{"formula": "GaN(10-10), with one NH2 on each top Ga and one H on each top N, after adsorbing 4.1 HCl per nm²", "case": "removal of one surface atom as NH3(g), 0.99 nm² cell", "xc": "r²SCAN+rVV10", "remark": "not checked against measurements; an upper bound", "energy of removal at the most favourable site found, using surface ligands where any are needed [eV]": 1.07}
{"formula": "amorphous InGaZnO4 capped with amorphous Al2O3", "case": "O atom (bonded to 3 Al at 1.80 to 1.90 Å; 2.8 Å from the defect's centre; 1.0 Å into the amorphous Al2O3 from the interface) at an O vacancy with added F (charge +1; 0.9 Å into the amorphous Al2O3 from the interface) in a stack", "xc": "PBEsol ΔSCF on HSE06 geometries", "remark": "atoms' shifts narrowly missed their lab check; one small model of the interface; includes a wider rearrangement of the stack; atoms move off their sites", "O 1s binding energy shift with respect to the same atom without the defect [eV]": 1.57, "initial-state component of the O 1s CLS vs. the same atom in the defect-free cell [eV]": 1.41, "core-hole screening contribution to the O 1s shift with respect to the same atom in the absence of the defect [eV]": 0.16}
{"formula": "otherwise H-covered Si(001)-2×1 with rebonded SB steps", "case": "reaction Si2Cl6(g) → SiCl3* + SiCl3* (dissociative adsorption) at two neighbouring rebonded atoms at a step's foot (bare Si and bare Si), 4.73 nm² cell", "xc": "rev-vdW-DF2//r²SCAN+rVV10", "remark": "not checked against measurements", "E_ads of the unreacted molecule (negative = bound) [eV]": -1.51, "E_rxn (product vs. separated reactants) [eV]": -3.14}
{"formula": "amorphous In-Ga-Zn oxide (In:Ga:Zn = 2:1:3)", "case": "O atom (bonded to 2 Ga and 1 Zn; 3.09 Å from the defect) at an O vacancy (charge 0; the missing O was bonded to 2 In and 2 Zn; nearest metals In at 1.3 Å, Zn at 2.1 Å, In at 2.4 Å, Zn at 3.1 Å and Zn at 3.1 Å)", "xc": "r2SCAN", "remark": "such values missed their lab check; a learned potential made the glass", "¹⁷O quadrupole coupling constant (C_Q) [MHz]": 4.95, "EFG asymmetry parameter η": 0.75}
{"formula": "GaAs", "case": "V_Ga–S_As pair, charge 0, spin 1, about Cs symmetry, nucleus: As with 4 Ga at 2.45 to 2.47 Å, 4.07 Å from the atom with the most spin, mean of 2 alike", "xc": "HSE06", "remark": "the ground state is unsure; the isotropic part lacks core polarization; in a test radical the isotropic part was over 25% off the all-electron value", "arsenic-75 hyperfine tensor eigenvalue with the smallest absolute value [MHz]": -0.17, "⁷⁵As hyperfine principal component A_2 (ordered by magnitude) [MHz]": -0.47, "arsenic-75 hyperfine tensor eigenvalue with the largest absolute value [MHz]": 23.1}
{"formula": "additional B atom in a-Ti60Ni40", "case": "mean over cells", "xc": "r²SCAN on a learned potential's geometries", "remark": "a learned potential made the glass; too high, as those sites weren't relaxed in DFT", "median of E_site − E_min over the other sites [eV]": 1.26}
{"formula": "β-Ga2O3", "sg": "C2/m", "case": "Ge on Ga's site next to Zn on Ga's site, charge +1, spin 1/2, on the Ga site with 4 O at a mean 1.84 Å and the Ga site with 4 O at a mean 1.84 Å, about C1 symmetry, nucleus: Ge with 4 O at 1.74 to 1.78 Å, part of the defect, 4.73 Å from the atom with the most spin", "xc": "HSE06", "remark": "the isotropic part lacks core polarization", "principal HFCC A(⁷³Ge), smallest in magnitude [MHz]": 0.08, "⁷³Ge A-tensor principal component (second largest in magnitude) [MHz]": 0.14, "⁷³Ge principal hyperfine coupling constant (largest in magnitude) [MHz]": 0.15}
{"formula": "GaP", "case": "Zn_Ga–Zn_Ga pair, charge -1, spin 1/2, about C2v symmetry, nucleus: P with 4 Ga at 2.35 to 2.37 Å, 3.84 Å from the atom with the most spin, mean of 4 alike", "xc": "DD-PBE0 on HSE06 geometries", "remark": "probably depends on the cell's size; the isotropic part lacks core polarization", "³¹P Fermi contact hyperfine constant [MHz]": 3.69, "³¹P dipolar HFC A_dip (A∥ = A_iso + 2A_dip) [MHz]": 7.71}